First-principles data

Within r2SCAN ΔSCF on r2SCAN+rVV10 geometries, a surface Co atom (bonded to H and 9 Co, and to O of the adsorbate; 0.1 Å above the adsorbate-free surface's top heavy atom) beside the adsorbed product of the step OMe* → H2C=O* + H* (earlier: OMe is adsorbed alone) on adsorbate-free Co(0001) (surface concentration Γ = 1.19 nm⁻²) (remark: the product may have lower forms; about the mean of a spin-split line) is found to have a Co 2p3/2 binding energy shift relative to the substrate peak of -0.01 eV, an initial-state contribution to the Co 2p3/2 core-level shift relative to the substrate peak of -0.09 eV and a relaxation contribution to the Co 2p3/2 chemical shift with respect to the substrate peak of 0.08 eV.

Within r2SCAN ΔSCF on r2SCAN+rVV10 geometries, a Co atom (in C10H9Co2O4; bonded to 3 C and Co, and to 2 Ir of the surface; one of 2 alike) of reacted dicobalt hexacarbonyl tert-butylacetylene (split into C10H9Co2O4 (on Ir), 2 × CO (on Ir) and H (on Ir)) on bare Ir(111) (coverage 0.63 per nm²) (remark: not checked against measurements; other products may be lower; less sure for a transition metal in a compound) is found to have a core-level Co 2p3/2 binding-energy shift (relative to Co bonded to 5 C and Co in gaseous CCTBA, after adding the adsorbate-free surface's work function) of -2.63 eV, an initial-state part of the Co 2p3/2 shift (relative to Co bonded to 5 C and Co in gaseous CCTBA, after adding the adsorbate-free surface's work function) of -0.32 eV and a final-state (screening) part of the Co 2p3/2 shift (relative to Co bonded to 5 C and Co in gaseous CCTBA, after adding the adsorbate-free surface's work function) of -2.31 eV.